Computed values

## gas-phase dissociative ionization e⁻ + nPrSH → CH2CH2SH⁺ (rearranged) + CH3 + 2 e⁻, parent molecule: 1-propanethiol
ωB97M-V//ωB97X-D3(BJ) results
remark: not checked against measurements
thermochemical threshold energy at 0 K: 10.41 eV

## *AlCl2I → *AlCl2 + *I on the Al/Sc-terminated Al3Sc(111) facet
harmonic transition-state theory on r2SCAN+rVV10//rev-vdW-DF2 results
remark: the same calculation in rev-vdW-DF2 missed its lab check on barriers
log10 of the forward rate constant in s⁻¹ (200 °C): 11.5
log10 of the forward rate constant in s⁻¹ (300 °C): 11.7
log10 of the forward rate constant in s⁻¹ (400 °C): 11.8
log10 of the backward rate constant in s⁻¹ (300 °C, per site at unit coverages): 10.0
log10 of the reaction probability per collision from the gas (300 °C): 0.0

## reduced-density amorphous InGaZnO4 (ρ = 5.24 g cm⁻³), O atom (bonded to 1 In and 2 Ga; 3.16 Å from the defect) at an O vacancy (charge 0; the missing O was bonded to 2 In and 2 Zn; nearest metals In at 1.7 Å, Zn at 1.9 Å, In at 2.1 Å, Zn at 2.1 Å and Ga at 3.4 Å)
LAK on r2SCAN geometries results
remark: such values missed their lab check; a learned potential made the glass
quadrupole coupling C_Q of ¹⁷O: 4.47 MHz

## unsupported 8-cation-layer (110) slab cleaved from ferroelectric o-HfO2 (Pca21), polar axis ∥ c, double-sided HF adsorption at 1 per 36 Å² per face
HSE06 on r2SCAN+rVV10 geometries results
remark: not checked against measurements
surface energy (mean of both faces, relative to the crystal and free HF at 0 K): 0.46 J/m²
energy relative to the bulk monoclinic (P21/c) phase and free HF at 0 K: 202.0 meV per cation
energy of the crystal that it was cut from relative to the bulk monoclinic (P21/c) phase: 72.4 meV per cation
energy change from the bare film (per HF taken up, negative if favorable): -2.755 eV